Calculated properties

formula, symmetry, functional, result
Ta2Co3Cu, R-3m, PBEsol+DMFT, largest lasting magnetic moment of any d shell in the paramagnetic regime 0.218 Bohr magnetons; max. instantaneous d moment 1.482 Bohr magnetons; quasiparticle mass renormalisation 1.309
cubic LuNi4Al, F-43m, r2SCAN, cell volume per atom 13 Å^3/atom
trigonal ordered Mg0.5Hg0.5S, P3m1, SevenNet-0 (machine-learned potential), elastic modulus C44 14.46 GPa; ν_VRH 0.357; aggregate compressional wave velocity VP 3.836 km s⁻¹; transverse sound velocity vt of the polycrystalline aggregate 1.808 km s⁻¹; Debye temperature ΘD from the average sound velocity 207.0 K
tetragonal YRhCuSi2, I-4m2, LDA, E_f -0.9 eV atom⁻¹